First-principles data

compound & space group & system & functional & result & observed \\
\hline
Mo$_{2}$TiSiC$_{4}$ & #156 & P3m1-ordered, unlike-pair fraction 10% & SevenNet-l3i5 (machine-learned potential) & energy relative to the P3m1 order with 20% unlike pairs 32.53 meV/atom & - \\
rock-salt lithium iodide & - & -3% equibiaxial strain in (001), other strain components zero & HSE06@PBE & calculated band gap 5.21 eV & unstrained LiI (Fm-3m): band gap 5.9 eV \\
Sn2GeSiO8 & Pm & - & r2SCAN+rVV10 & electron effective mass 0.24 electron masses & - \\
sodium nitrite (NaNO$_{2}$) & #44 & +0.8% uniaxial strain parallel to [010] & GGA-PBEsol & electron effective mass 2.89 electron masses & - \\